Calculated properties

α-cristobalite SiO2(101) with 4.9 F per nm², ligand transfer F* + B(OCH3)3 → OCH3* + BF(OCH3)2, which hands OCH3 to a top Si atom (originally bonded to 3 O and 1 F), 1.63 nm² cell by ωB97M-V//r2SCAN+rVV10 with a CCSD(T) cluster correction (remark: r2SCAN+rVV10 missed its lab check on barriers) -> reaction barrier with respect to the adsorbed reactant 0.85 eV, transition-state energy relative to the separated reactants 0.44 eV, reverse reaction barrier with the products still adsorbed 0.77 eV, overall energy barrier, desorption included (largest energy rise from any state to any later state) 0.85 eV